Calculated properties

When LiMgN2H18B3 (P63/m) is calculated with DFT-r2SCAN, the one-dimensional rms displacement of Li atoms at 0 K is 0.118 Å, the one-dimensional rms displacement of Mg atoms at 0 K is 0.066 Å, the one-dimensional rms displacement of B atoms at 0 K is 0.083 Å, the one-dimensional rms displacement of N atoms at 0 K is 0.085 Å and the one-dimensional rms displacement of H atoms at 0 K is 0.168 Å.